First-principles data

DFT (PBEsol) run on Nb3Au (Pm-3n, no. 223) finished: electronic density of states near the Fermi level (within about 0.4 eV) = 1.151 states/eV per atom, G_Hill = 69.25 GPa, aggregate Young's modulus Y (VRH) = 186.4 GPa, second-order elastic constant C11 = 370.4 GPa, second-order elastic constant C12 = 116.8 GPa, second-order elastic constant C44 = 45.08 GPa
WC run on Ba3Hg2Cd2As4 (P-3m1, no. 164) finished: electronic density of states near the Fermi level (within about 0.4 eV) = 0.324 states/eV per atom